Computed values

Crystal & Space group & Case & Functional & Remark & Formation energy from the elements [eV per atom] & expt. \\
\hline
ordered NiGe0.125Si0.875 & Cm & - & PBE & doubtful: it includes the strain energy of another functional's geometry & -0.5 & - \\
Al2Ir & P4/mmm & - & WC & doubtful: it includes the strain energy of another functional's geometry & -0.6 & - \\
MgSn3O4 & I4mm & - & r2SCAN & doubtful: it includes the strain energy of another functional's geometry & -1.7 & - \\
MoSeTe & P-6m2 & - & PET-MAD-S 1.6+D3(BJ) (machine-learned potential) & - & -0.5 & - \\
RuPtAgAl & P-43m & - & PET-OMat-S (machine-learned potential) & - & -0.1 & - \\
tetragonal Ba2CoSi2O7 & - & in the ferromagnetic phase & r2SCAN & doubtful: it includes the strain energy of another functional's geometry & -2.9 & - \\
Li2GeMoS6 & R-3 & - & LAK & doubtful: it includes the strain energy of another functional's geometry & -0.5 & - \\
CdSnAs2 & Aem2 & - & PBEsol & - & -0.1 & CdSnAs2 (I-42d): formation enthalpy -60.7 kJ/mol, or -0.157 eV/atom \\
WGeSi & I4mm & - & PET-OMat-S (machine-learned potential) & - & -0.1 & - \\
SiCO4 & Cc & - & SevenNet-l3i5 (machine-learned potential) & - & -1.8 & - \\
LaYAl2O6 & R32 & - & PBE & - & -3.3 & - \\
InGaTlSb3 & Imm2 & - & PET-MAD-S 1.6 (machine-learned potential) & - & -0.1 & - \\
Na2Al2SiSn & P4mm & - & PBE & - & -0.1 & - \\
Na2MgV2O7 & P-42_1m & - & PBE+U & - & -2.5 & - \\
Fe2Ga & Cmmm & - & PBEsol & - & 0.0 & - \\
NbMnCoAl & F-43m & - & PBE & doubtful: it includes the strain energy of another functional's geometry & -0.3 & - \\
Y2TaNbO8 & C2 & - & LAK & doubtful: it includes the strain energy of another functional's geometry & -3.6 & - \\
OsRu3B8 & Amm2 & - & LDA & - & -0.3 & - \\
TiGe3O6 & P4/mmm & - & PBEsol & - & -1.7 & - \\
BaNaZn2Ge2 & P-6m2 & - & PBE & - & -0.3 & - \\
Ca3Ag3AsP2 & P3 & - & PBEsol & - & -0.8 & - \\
Sn2Mo2S3Te5 & Pm & - & LDA & doubtful: it includes the strain energy of another functional's geometry & -0.3 & - \\
Ba5Ni4NO13 & Pm & - & PBE+U & - & -1.9 & - \\
ZnGeO2 & P4/nmm & - & LDA & - & -1.3 & - \\
Ga3As2Sb & Cm & - & LDA & doubtful: it includes the strain energy of another functional's geometry & -0.2 & - \\
Hf2ZrNbS8 & P-3m1 & - & PBE+D3(BJ) & - & -1.5 & - \\
PbMgSSe & P3m1 & - & PBE & - & -0.8 & - \\
HfGeZr2O8 & I-42m & - & PBE & - & -3.0 & - \\
CaFeNbO5 & Cc & - & PBE+U & - & -2.8 & - \\
InSi2N & P6_3/mmc & - & MACE-MPA-0 (machine-learned potential) & doubtful: it relaxed to a cell whose proportions differ from the given one's by over 8% & 0.5 & - \\
Cd4S2SeTe & P3m1 & - & BLYP & doubtful: it includes the strain energy of another functional's geometry & -0.6 & - \\
MoReS3Se & P3m1 & - & MACE-MPA-0 (machine-learned potential) & doubtful: it includes the strain energy of another functional's geometry & -0.5 & - \\